DFT results

## CuPd2Sc (100) surface (I4/mmm), 6.0 Å slab
HSEsol results
work function: 4.03 eV

## AlAu4Y5 (101) surface (P4/mmm), 7.0 Å slab
DFT (PBEsol) results
work function: 3.53 eV

## PtRuP, (110) film, slab thickness of about 8 Å
vdW-DF-cx results
work function: 4.98 eV

## Cu8Ir (110) surface (I4/mmm), 10.8 Å slab
rMS-RPBEl results
work function: 4.33 eV

## Ni3Pt2Co (10-10) surface (P-3m1), 4.6 Å slab
DFT (r2SCAN) results
work function: 4.98 eV

## Ga3Pd2RhSc3 (10-10) surface (P-62m), 6.3 Å slab
DFT (r2SCAN) results
work function: 3.60 eV

## Ni2CeSi2 (100) surface (I4/mmm), 4.0 Å slab
DFT (PBEsol) results
work function: 4.07 eV

## ZnHf2C (10-10) surface (P63/mmc), 14.0 Å slab
HISS results
work function: 3.81 eV

## Ge2SeTe, Li substituting for Ge (3-fold site) in a sheet, 25% Li
BLYP results
remark: doubtful
work function: 4.53 eV

## CuCa3N2O (110) surface (P4/mmm), 12.3 Å slab
HISS results
work function: 3.44 eV

## In2Co (100) surface (Fddd), 3.9 Å slab
hybrid DFT (HSE06) results
work function: 4.12 eV

## Sr2P (Fd-3m), (001) surface, 12.5 Å film
MS-PBEl results
work function: 2.55 eV